First-principles data

HSE06 hybrid DFT gives intermetallic CrNi₄ (I4/m, #87) a bulk modulus of 241 GPa.
r2SCAN meta-GGA gives GaIn₄PAs₄ (Imm2, #44) (remark: doubtful: the gap is so narrow that the bands may be inverted) a mean electron mass of 0.02 electron masses.
HSE06 hybrid DFT gives intermetallic SrCaCd₂Sn₂ (P3m1, #156) (keeping the SrCaZn₂Sn₂ lattice) (remark: doubtful: it relaxed to a cell whose proportions differ from the given one's by over 8%) a calculated band gap of 0.00 eV.
TM predicts that the zinc molybdenum nitride ZnMoN₂ (P6₃/mmc, #194) ((101̄0) in-plane biaxial strain of -0.75%) has a volume of 9.7 Å³ per atom.
PET-OMAD-S (machine-learned potential) gives Al₃InAs₂Sb₂ (R3m, #160) a bulk modulus of 54 GPa.
r2SCAN meta-GGA gives the scandium tin oxide Sc₂SnO₂ (I4/mmm, #139) a density of states within about 0.4 eV of the Fermi level of 0.138 states/eV per atom.
r2SCAN meta-GGA gives magnesium hexafluorosilicate (MgSiF₆) (Fm3̄m, #225) a lowest optical phonon at the zone centre (negative if imaginary) of -56.54 cm⁻¹, a mean electronic relative permittivity of 1.810, a long-wavelength refractive index (mean over directions) of 1.345 and a birefringence (extraordinary less ordinary index) of 0.000.
GW (G0W0@r²SCAN) gives Bi3SbO2Te4 (Cm) a calculated smallest direct gap of 1.320 eV.
DFT (PBEsol) predicts that AgPbSb (F-43m) has a calculated band gap of 0.00 eV.
BEEF-vdW predicts that the lanthanum iridium gallium nitride LaIrGaN (P4/nmm, #129) has a calculated band gap of 0.00 eV.
PET-MAD-S 1.6 (machine-learned potential) gives SnV₄C₂Se (P6̄m2, #187) a bulk modulus of 153 GPa.
HSE06+D3(BJ) gives AlSeCl₇ (P1, #1) a calculated smallest direct gap of 4.119 eV.
DFT (PBEsol) gives intermetallic TaMoIr₂ (I4̄m2, #119) (keeping the TaFeIr₂ lattice) a density of states within about 0.2 eV of the Fermi level of 0.785 states/eV per atom and a mean Fermi velocity of 4.719 10⁵ m/s.
DFT-LDA predicts that potassium peroxydicarbonate (KCO₃) (R3̄c, #167) has a density of states within about 0.2 eV of the Fermi level of 1.067 states/eV per atom.
r2SCAN meta-GGA predicts that Cd3Se2Te (Pmm2) has a lowest optical phonon at the zone centre (negative if imaginary) of 27.14 cm⁻¹, a mean lattice thermal conductivity at 300 K of 4.016 W/(m K) and a mean lattice thermal conductivity at 300 K with a single isotope of each element of 4.054 W/(m K).
r2SCAN meta-GGA predicts that Pt3CuAl2 (P3m1) (on the lattice of Ag3CuAl2) has a density of states within about 0.2 eV of the Fermi level of 0.483 states/eV per atom.